r²SCAN predicts that rhombohedral Sc4HgAs4Se (R3m) (remark: without LO-TO splitting) has a top zone-centre optical mode of 304 cm^-1.
SG4 gives orthorhombic CdMgCa2O4 (Cmmm) (remark: doubtful) a m_h* (harmonic average over directions) of 0.852 m_e.